Relaxed structures from a DFT study of Si on Hf's site near the interface of amorphous HfO2 on amorphous In3GaZn2O8

They can include metastable forms and reference structures, such as a clean host or a free molecule. Learned potentials proposed many of the starting structures, and made any amorphous part.

A periodic cell (Ga20Hf79In60O320SiZn40), relaxed in HSE06:
520
Lattice="11 11 0 -11 11 0 0 0 26.6804" pbc="T T T"
In 1.723 9.223 0.266
O 4.356 16.787 0.332
In 1.712 20.22 0.272
O 4.345 5.729 0.352
O -5.966 11.032 0.541
O 5.052 11.001 0.529
O -7.52 8.281 0.719
O 3.48 8.26 0.725
Ga 0.845 15.064 0.72
Ga 0.84 4.061 0.764
O -0.484 5.381 0.931
In -1.346 12.823 0.924
O -0.491 16.371 0.901
In -1.343 1.803 0.971
O 0.413 7.773 1.128
Zn -5.927 12.892 1.111
Zn 5.077 12.858 1.105
O 0.39 18.777 1.121
O -3.955 5.298 1.422
Zn -4.095 7.386 1.418
Zn 6.909 7.377 1.418
O -3.967 16.294 1.434
O -3.572 9.663 1.47
O 7.428 9.661 1.47
O -2.141 7.35 1.57
O -2.141 18.339 1.58
In -1.391 9.398 1.789
In -1.383 20.376 1.79
O 0.604 2.569 1.918
O 0.699 10.212 1.882
In -9.085 11.928 1.926
In 1.903 11.937 1.919
O 0.596 13.577 1.876
O 1.944 16.055 1.944
O 0.703 21.205 1.904
O 1.938 5.049 1.987
In -6.14 9.517 1.96
In 4.855 9.501 1.965
In 3.658 6.507 2.119
In 3.662 17.526 2.108
Zn -3.778 11.421 2.277
Zn 7.22 11.396 2.321
In -2.1 5.265 2.362
Ga 0.732 6.447 2.41
O -7.435 13.149 2.436
O 3.56 13.143 2.426
Zn 5.929 15.12 2.409
In -2.1 16.264 2.35
Ga 0.732 17.444 2.39
O -1.758 11.417 2.466
O 9.235 11.391 2.489
O -4.551 13.292 2.513
O 6.448 13.272 2.513
Zn -5.06 15.138 2.468
O -1.823 3.202 2.783
O -5.618 7.624 2.757
O 5.381 7.611 2.76
O -1.818 14.207 2.767
O -7.885 10.399 2.929
O 3.108 10.4 2.913
Zn 3.023 3.805 3.291
O 2.116 7.353 3.272
Zn 3.028 14.813 3.264
O 2.111 18.349 3.259
O 4.609 16.03 3.43
O 4.602 5.03 3.467
O -5.227 10.712 3.544
O 5.76 10.695 3.554
O -0.512 5.981 3.667
In 1.519 9.247 3.685
O -0.501 16.955 3.652
In 1.524 20.243 3.694
Zn 4.199 11.835 3.844
O -0.751 9.107 3.879
Zn -6.791 11.838 3.851
O -0.752 20.089 3.886
In 0 3.342 4.015
Zn -3.227 13.441 3.967
Zn 7.759 13.444 3.977
In 0 14.368 3.997
O -3.111 5.633 4.244
O -3.105 16.632 4.243
O 0.643 1.279 4.321
O 0.652 12.299 4.301
In -1.065 11.131 4.511
In 9.927 11.109 4.528
In -5.241 6.58 4.658
In 5.754 6.587 4.673
In -1.78 7.398 4.668
O 1.849 15 4.747
In -1.776 18.383 4.666
O 1.843 3.985 4.773
O -3.737 8.104 4.869
O 7.265 8.1 4.879
O -2.998 11.685 4.939
O 7.993 11.678 4.948
In -4.382 9.944 5.32
In 6.614 9.937 5.333
O -7.546 12.315 5.506
O 3.45 12.317 5.499
O -1.205 3.684 5.648
O -1.203 14.681 5.64
O 3.813 6.91 5.678
O -9.175 9.294 5.742
O 1.821 9.298 5.735
O -3.941 14.102 5.677
O 7.057 14.102 5.687
O 3.815 17.91 5.668
Ga -2.917 4.661 5.857
Ga -2.915 15.658 5.855
In 2.588 5.263 6.228
In 2.588 16.265 6.217
O -6.278 9.713 6.319
O 4.716 9.713 6.322
In -9.489 12.11 6.258
In 1.508 12.121 6.25
O -4.694 5.522 6.354
O -4.69 16.519 6.359
Ga -7.666 8.471 6.512
Ga 3.325 8.474 6.512
O -0.37 11.03 6.523
O 10.627 11.016 6.534
O -1.114 18.911 6.548
O -1.119 7.919 6.55
Ga -6.756 11.409 6.915
Ga 4.235 11.41 6.911
In -3.388 12.432 6.944
Zn -5.5 14.603 6.877
Zn 5.497 14.605 6.882
Zn 0.293 9.169 6.971
In 7.603 12.431 6.956
Zn 0.298 20.16 6.98
O -3.58 10.371 7.202
O 7.408 10.369 7.215
O -5.447 12.58 7.399
O 5.544 12.578 7.403
O 3.828 4.268 7.501
O -2.199 5.309 7.456
O 1.01 5.504 7.495
O 3.819 15.267 7.495
O -2.196 16.306 7.454
O 1.004 16.51 7.477
In -0.44 3.967 7.669
In -0.438 14.968 7.664
O 0.831 2.241 7.92
Ga -1.867 7.042 7.941
O -8.279 11.284 7.912
O 2.713 11.285 7.907
O 0.834 13.248 7.916
Ga -1.866 18.04 7.94
O -1.943 2.308 8.074
O -1.938 13.31 8.069
Zn -4.651 6.062 8.172
O 2.801 8.113 8.243
Zn -4.635 17.053 8.182
O 2.8 19.11 8.243
In -0.713 11.576 8.568
In 10.283 11.576 8.568
O -3.477 7.561 8.739
O 7.526 7.554 8.739
O -4.674 15.087 8.812
O 6.318 15.091 8.812
O 0.459 9.763 8.857
O 0.459 20.766 8.865
Zn 1.465 6.724 8.982
Zn 1.456 17.719 8.973
In -3.976 9.673 9.09
In 7.009 9.654 9.093
O -0.607 7.018 9.287
O -0.61 18.023 9.293
Zn -5.584 12.327 9.416
Zn 5.4 12.319 9.418
Zn -8.877 12.933 9.355
Zn 2.117 12.926 9.354
In 4.301 4.47 9.547
In -8.398 9.786 9.525
In 2.597 9.782 9.525
In 4.288 15.47 9.545
O -5.989 10.395 9.574
O 4.989 10.388 9.586
O -1.973 10.046 9.739
O 9.015 10.045 9.734
O -3.717 12.249 9.731
O 7.266 12.266 9.739
In -2.991 14.354 9.748
In -2.998 3.362 9.754
O -0.985 4.234 9.791
O -5.749 6.427 9.826
O -0.982 15.239 9.787
O 5.268 6.419 9.853
O -7.022 13.46 9.887
O 3.967 13.459 9.889
O 2.664 5.667 10.25
O 2.638 16.653 10.243
Ga -0.512 8.802 10.255
Ga -0.518 19.805 10.258
O -0.597 1.204 10.518
O -0.589 12.203 10.517
O 1.308 8.037 10.701
O 2.297 11.445 10.735
O -8.695 11.45 10.739
O 1.31 19.039 10.703
Ga -1.219 5.907 10.776
Ga -1.221 16.906 10.777
In -4.013 7.065 10.984
In 6.991 7.054 11.011
In 3.747 18.188 11.118
O 1.64 2.964 11.176
O -3.01 5.274 11.167
In 3.784 7.179 11.16
O -4.347 9.091 11.167
O 6.622 9.07 11.154
In 8.504 11.584 11.25
O 1.631 13.966 11.191
O -3.005 16.267 11.175
O -1.851 7.665 11.324
In -2.487 11.584 11.261
O -1.862 18.663 11.334
O -7.439 9.154 11.52
Ga -5.844 10.132 11.544
In -0.402 3.035 11.575
O 3.543 9.143 11.56
Ga 5.142 10.12 11.551
In -0.408 14.034 11.573
O -2.497 2.71 11.777
Zn -10.26 11.384 11.828
O -2.502 13.71 11.763
Zn 0.745 11.395 11.856
In -7.444 12.916 11.92
In 3.535 12.923 11.924
O 4.048 4.07 12.11
In 2.033 4.782 12.089
O -0.209 9.694 12.078
O 4.028 15.074 12.1
In 2.012 15.787 12.111
O -0.225 20.694 12.071
O -0.12 5.244 12.15
O -5.582 11.89 12.227
O 5.392 11.877 12.237
O -0.144 16.242 12.164
O -5.615 6.778 12.53
O 5.409 6.764 12.591
In 1.315 8.331 12.77
In 1.3 19.336 12.772
Zn -2.981 4.211 12.913
Zn -2.948 15.21 12.915
O 8.041 10.695 13.022
O -0.155 1.525 13.149
In -1.892 8.807 13.077
O -2.916 10.734 13.067
O 2.573 17.609 13.149
In -1.902 19.802 13.089
O 2.589 6.597 13.167
O -0.22 12.523 13.154
Ga 4.951 16.127 13.248
Ga 4.988 5.089 13.275
O 2.567 12.015 13.548
O -8.371 12.017 13.576
O 5.192 9.841 13.675
O -5.807 9.862 13.654
O -0.309 7.512 13.845
O -4.596 15.101 13.823
O 6.371 15.167 13.826
O 1.25 3.947 13.933
O -0.323 18.516 13.851
Zn -5.149 8.056 13.989
O 1.2 14.945 13.959
O -3.285 7.77 14.102
Zn 5.848 8.049 14.098
O 7.719 7.804 14.176
Hf -4.656 11.423 14.235
Hf 6.349 11.41 14.208
Hf -0.023 5.607 14.343
Zn -7.624 10.376 14.345
Zn 3.364 10.372 14.279
O -1.784 4.613 14.384
O -1.799 15.59 14.425
Hf -0.06 16.605 14.363
O -8.777 8.796 14.625
Hf 1.209 2.069 14.669
O 2.214 8.761 14.662
Zn -1.275 11.74 14.689
Zn 9.79 11.767 14.67
Hf 1.125 13.048 14.683
O 4.329 5.301 15.011
O 4.277 16.344 14.971
O -5.776 12.955 15.112
O 5.232 12.961 15.074
Hf 3.138 6.971 15.331
O 8.059 11.592 15.344
Hf 3.1 18.031 15.332
O -10.589 10.924 15.429
O 0.451 10.948 15.369
O -2.966 11.459 15.453
O -0.52 2.473 15.643
Zn -2.73 6.759 15.584
O -6.134 7.998 15.684
O -0.609 13.436 15.683
Zn -2.733 17.852 15.69
O 1.466 5.914 15.808
O 4.831 8.005 15.765
Hf -5.153 14.915 15.797
Hf 5.765 14.987 15.787
O 1.449 16.954 15.795
O -1.006 5.981 16.224
O 3.138 10.724 16.212
O -5.229 10.75 16.152
O 5.898 10.753 16.22
O 2.4 13.324 16.232
O -8.528 13.418 16.227
O -7.938 10.759 16.304
O 7.509 13.964 16.304
O -1.029 17.009 16.254
Hf -1.695 3.912 16.404
O -4.142 5.562 16.385
O -3.504 13.841 16.435
O -4.03 16.486 16.418
Hf -1.741 14.922 16.46
Hf 1.386 9.739 16.582
Hf -9.646 9.75 16.691
Hf -6.67 12.231 16.842
Hf 4.295 12.292 16.767
O -3.351 7.983 17.078
O 7.546 8.059 17.192
Hf -5.189 8.957 17.2
Hf 7.719 12.12 17.242
O 2.419 18.861 17.235
O 2.441 7.732 17.276
O 4.434 14.512 17.257
O -0.209 8.304 17.358
Hf 5.669 9.041 17.385
Hf -3.175 11.965 17.383
O -6.317 14.413 17.367
O -0.284 19.305 17.47
O 0.145 4.162 17.591
Hf 0.615 6.421 17.646
O 0.177 15.186 17.559
Hf 0.634 17.412 17.643
O -1.481 10.721 17.682
Hf 2 3.328 17.916
O 9.103 10.689 17.885
Hf 2.114 14.351 17.904
O 5.95 12.542 18.033
O -1.715 2.153 18.152
O -2.374 4.708 18.176
Hf -3.923 6.064 18.343
O -5.072 12.275 18.316
O -1.749 13.092 18.328
O -2.339 15.676 18.262
O 5.234 7.316 18.444
O -5.691 7.428 18.447
Hf -1.936 8.858 18.354
O 1.404 10.64 18.406
Hf -3.953 17.027 18.391
O 4.096 9.761 18.521
O -6.511 9.909 18.531
O -3.77 10.076 18.521
O -9.828 10.693 18.476
Hf -1.986 19.766 18.451
O 2.187 5.189 18.73
O -7.661 12.896 18.676
O 3.433 12.865 18.707
O 2.187 16.255 18.683
O 6.758 9.945 19.009
O 0.882 13.185 18.974
O 0.863 2.157 19.122
Hf 3.429 7.951 19.208
Hf -0.362 11.56 19.199
Hf 10.395 11.594 19.247
O 5.924 15.803 19.198
Hf -0.976 3.715 19.414
Hf -7.355 8.172 19.435
Hf 5.308 13.969 19.417
Hf -0.845 14.653 19.429
O -4.972 15.776 19.41
O -0.337 5.846 19.515
O -2.643 7.235 19.505
Hf -5.77 13.978 19.454
O -0.289 16.861 19.552
O -2.665 18.132 19.556
O 1.386 7.652 19.71
O 1.53 18.756 19.792
Hf 2.851 11.305 19.915
O -0.915 9.504 19.997
Hf -5.124 10.727 20.03
Hf -8.564 11.715 20.097
O -1.023 20.483 20.079
Si 6.076 10.388 20.459
O 4.915 11.579 20.482
O -4.189 13.367 20.517
O 6.906 13.552 20.464
Hf 1.572 16.797 20.632
O -1.224 1.976 20.677
O -2.311 4.554 20.701
Hf 1.491 5.733 20.672
O 3.57 6.531 20.682
O -6.527 12.042 20.723
O 3.661 17.535 20.656
O 2.867 9.41 20.776
O -8.317 9.77 20.767
O -0.938 12.847 20.751
O -2.15 15.381 20.82
O -5.97 9.035 20.905
O 0.918 11.083 20.886
O -10.43 11.217 21.005
O 0.715 14.921 20.956
O 0.443 3.979 21.056
Hf -1.702 6.37 21.134
Hf 0.75 9.024 21.215
O 5.418 9.089 21.206
O 4.41 14.607 21.187
O -6.714 14.667 21.154
Hf -1.682 17.284 21.18
Hf 0.696 20.09 21.214
O -3.726 10.607 21.404
O 7.354 10.763 21.41
O 2.628 12.705 21.522
O -8.748 12.93 21.736
O 0.111 6.961 21.902
Hf 0.662 13.049 21.936
O 0.117 17.945 21.907
Hf -3.461 3.504 22.002
Hf -3.557 14.468 21.988
Hf 0.247 2.141 22.104
O -2.95 7.616 22.121
O -2.915 18.597 22.122
Hf 4.377 5.468 22.222
Hf 4.416 16.466 22.233
O -4.569 5.214 22.389
O -4.595 16.207 22.374
O 2.291 16.627 22.544
O 2.239 5.594 22.562
Hf -7.111 9.142 22.617
Hf 3.967 9.087 22.63
Hf -2.789 9.537 22.681
Hf 8.201 9.516 22.651
Hf -6.879 13.136 22.66
Hf 4.254 13.126 22.711
O -0.765 9.413 22.768
O 1.958 19.551 22.832
O -0.782 20.382 22.822
O 1.969 8.543 22.88
O -2.135 5.339 23.075
O -6.803 11.035 23.132
O 4.252 11.01 23.127
O -2.161 16.357 23.117
O 6.268 13.339 23.244
O -2.014 2.593 23.257
O 4.806 7.306 23.31
O -6.211 7.363 23.271
O -4.85 13.352 23.271
O -2.213 13.609 23.294
O 4.023 4.037 23.639
O 0.584 0.67 23.73
O 0.727 11.602 23.681
O 0.449 14.137 23.703
O 4.067 15.018 23.65
O 0.461 3.252 23.834
Hf -3.718 6.579 23.809
Hf 1.371 6.848 23.845
Hf -3.754 17.592 23.805
Hf 1.349 17.843 23.827
O 7.254 8.668 24.244
O 8.631 10.891 24.242
O -3.704 8.638 24.276
O -2.369 10.916 24.259
Hf -1.245 15.115 24.472
Hf -1.248 4.211 24.552
O -7.791 12.819 24.58
O 3.254 12.809 24.55
Hf -0.453 10.244 24.655
Hf -3.497 12.716 24.694
Hf 7.595 12.675 24.67
Hf -0.482 21.225 24.702
O -0.059 5.907 24.926
O -7.248 9.2 24.85
O 3.789 9.171 24.857
O -4.858 11.168 24.947
O -0.079 16.863 24.882
O -5.235 5.798 25
O 5.763 5.761 25.024
O 6.157 11.216 24.959
O 2.818 6.282 25.074
O 2.816 17.296 25.058
Hf 1.203 12.875 25.223
O 0.59 19.473 25.243
Hf 1.174 1.892 25.266
O 0.59 8.498 25.254
Hf -6.864 11.115 25.28
Hf 4.148 11.087 25.266
O -2.954 3.506 25.436
O -2.574 6.244 25.488
O -2.895 14.498 25.53
O -2.631 17.342 25.502
Hf 3.873 4.301 25.609
Hf -6.5 7.395 25.59
Hf 4.502 7.352 25.616
Hf 3.872 15.349 25.621
Hf -3.677 9.886 26.073
Hf 7.305 9.883 26.079
O -0.138 11.577 26.145
O -0.354 14.11 26.147
O -0.145 0.56 26.201
O -0.402 3.115 26.215
O -1.681 9.15 26.218
O -1.695 20.145 26.22
O 2.179 3.49 26.304
Zn -4.208 4.684 26.296
O 2.184 14.497 26.251
Zn -4.197 15.677 26.307
Hf -0.977 18.077 26.346
Hf -0.964 7.111 26.374
O -5.686 14.137 26.354
O 5.277 14.209 26.446
O -8.622 11.271 26.508
O 2.392 11.279 26.49
O -4.948 8.304 26.554
O 6.056 8.289 26.556
O -3.043 11.957 26.641
O 7.983 11.961 26.623
